Relaxed structures from a DFT study of the gas-phase protolysis Zr(OH)2F2 + H2O → Zr(OH)3F + HF

They can include metastable forms and fragments. Learned potentials proposed many of the starting structures.

A free molecule (2 F, 2 H, 2 O and 1 Zr atoms, singlet), relaxed in ωB97X-D3(BJ):
7
pbc="F F F"
Zr 0.035 -0.463 -0.068
F 1.388 -1.347 -1.1
F -1.155 -1.79 0.644
O 0.865 0.475 1.38
H 1.239 1.028 2.063
O -0.954 0.719 -1.204
H -1.418 1.379 -1.715

A free molecule (1 F, 3 H, 3 O and 1 Zr atoms, singlet), relaxed in ωB97X-D3(BJ):
8
pbc="F F F"
Zr 0.348 -0.077 -0.007
F 2.232 -0.474 -0.053
O -0.041 1.185 -1.407
H -0.312 1.826 -2.06
O -0.071 0.677 1.712
H -0.353 1.051 2.544
O -0.626 -1.713 -0.282
H -1.176 -2.475 -0.447

The reactants' complex (2 F, 4 H, 3 O and 1 Zr atoms, singlet), relaxed in ωB97X-D3(BJ):
10
pbc="F F F"
Zr 0.217 -0.046 0.528
F 1.951 -0.472 -0.239
F -0.583 -1.433 1.594
O 0.656 1.297 1.825
H 0.94 1.922 2.489
O -1.035 0.944 -0.651
H -1.412 1.82 -0.535
O -0.326 -1.482 -1.321
H -0.872 -0.875 -1.847
H 0.465 -1.676 -1.843
